{"compound": "LiNbO3-type ZnTiO3", "space_group": "R3c", "method": "r²SCAN, for one domain at 0 K", "size of the longitudinal piezoelectric coefficient d along c [pC/N]": 10.9}
{"compound": "orthorhombic gallium(III) oxide", "space_group": "Cmc21", "method": "r²SCAN, for one domain at 0 K", "size of the longitudinal piezoelectric coefficient d along c [pC/N]": 2.3}
{"compound": "monoclinic Li2MgTiO4", "space_group": "Pc", "method": "r²SCAN, for one domain at 0 K", "size of the longitudinal piezoelectric coefficient d along c [pC/N]": 32.7}
{"compound": "hexagonal YAl3N4", "space_group": "P63mc", "method": "r²SCAN, for one domain at 0 K", "size of the longitudinal piezoelectric coefficient d along c [pC/N]": 9.5}
{"compound": "orthorhombic CaSiAs2", "space_group": "Pna21", "method": "r²SCAN, for one domain at 0 K", "size of the longitudinal piezoelectric coefficient d along c [pC/N]": 6.0}
{"compound": "orthorhombic Ba2WO5", "space_group": "Cmc21", "method": "r²SCAN, for one domain at 0 K", "size of the longitudinal piezoelectric coefficient d along c [pC/N]": 28.7}
{"compound": "monoclinic MgAl2SiN4", "space_group": "P21", "method": "r²SCAN, for one domain at 0 K", "size of the longitudinal piezoelectric coefficient d along c [pC/N]": 5.6}
{"compound": "hexagonal NaGeSi2As3", "space_group": "P63", "method": "r²SCAN, for one domain at 0 K", "size of the longitudinal piezoelectric coefficient d along c [pC/N]": 13.5}